DFT results

Crystal, Symmetry, System, Method, Remark, Result
InVSe4, P21/c, +1% uniaxial strain along [010], MACE-MPA-0 (machine-learned potential), -, "E_strained − E_unstrained 0.542 meV atom⁻¹; σ (uniaxial, tension positive) 0.757 GPa"
Zr2CN, "P4/mmm, No. 123", with the lattice vectors of Ti2CN, DFT-r2SCAN, without LO-TO splitting, highest phonon wavenumber at q = 0 (without LO–TO splitting) 716 1/cm
In2GaAl3N6, Cm, +0.75% biaxial strain in the (001) plane, DFT-PBEsol, -, calculated band gap 1.63 eV
Zr6FeTe2, "P-62m, No. 189", -, RPBE, -, volume per atom 21.7 Å3/atom